| crystal | system | method | remark | E_vac − EF [eV] |
|---|---|---|---|---|
| TaS₂ (tantalum disulfide) | 2D sheet | PBEsol | - | 5.95 |
| TiPtSe2Te2 | sheet, +4% uniaxial strain along a shortest lattice vector, other dimensions held | LDA | doubtful | 4.63 |
| WReS₂Se₂ | 2D sheet, on the lattice of NbWS2Se2 | PBE | doubtful | 4.45 |
| MoReTe4 | sheet | RPBE | - | 4.34 |
| GeSb₂Se₄ | 2D sheet, +0.75% biaxial strain in its plane | LDA | doubtful | 5.78 |
| ZnIn₂S₄ (zinc indium sulfide) | 2D sheet | PBEsol | doubtful | 6.51 |
| SnHfSe₄ | 2D sheet, +1% biaxial strain in its plane | PBE | - | 5.88 |
| SnTaS₄ | 2D sheet, +1.2% biaxial strain in its plane | LDA | - | 5.75 |
| VS₂ (vanadium disulfide) | 2D sheet, on the lattice of NbS2 | PBEsol | - | 6.04 |
| GeSc₂Se₂Te₂ | 2D sheet | r2SCAN | doubtful | 5.81 |
| NbTaS₂Se₂ | 2D sheet, -1% uniaxial strain along a shortest lattice vector | PBEsol | - | 5.02 |
| NiSnBr₄ | 2D sheet, on the lattice of CoNiBr4 | WC | - | 5.21 |
| Sn₂HfSTe₄Se | 2D sheet | revPBE | doubtful | 5.01 |
| TiSeTe | 2D sheet | PBEsol | doubtful | 4.86 |
| SnZrTe₄ | 2D sheet | r2SCAN+D3(BJ) | - | 5.45 |
| WPI | sheet, +3% biaxial strain in its plane | r2SCAN | doubtful | 3.38 |
| SnTiSe₄ | 2D sheet, +0.8% biaxial strain in its plane | PBE | - | 5.75 |
| TaSe₂ (tantalum diselenide) | 2D sheet, +1.5% uniaxial strain along a shortest lattice vector, other dimensions held | PBEsol | - | 5.52 |
| WNbS₄ | 2D sheet | PBEsol | - | 5.96 |
| ZrCl (zirconium monochloride) | 2D sheet, -0.8% biaxial strain in its plane | PBE | - | 3.86 |
| HfSrSe₆ | 2D sheet | r2SCAN | doubtful | 4.88 |
| NbTe₂ (niobium ditelluride) | 2D sheet, on the lattice of MoTe2 | r2SCAN | - | 5.04 |
| SnPbSe₃ | 2D sheet, -1.2% uniaxial strain in its plane, at right angles to a shortest lattice vector | r2SCAN+rVV10 | doubtful | 6.08 |
| NbSe₂ (niobium diselenide) | 2D sheet, +2.4% uniaxial strain in its plane, at right angles to a shortest lattice vector | PBEsol | - | 5.61 |